DFT results

Compound; Case; Theory; d_min(Br–Ga), q = +2 [Å]; off-center displacement of Br (charge state +2) [Å]; d_min(Br–Ga), q = +1 [Å]; off-center displacement of Br (charge state +1) [Å]
monoclinic Ga2O3; bromine replacing oxygen (BrO), 4i Wyckoff site, 3 Ga neighbours, mean distance 1.91 Å; DFT-HSE06; 2.54; 0.53; 2.42; 0.46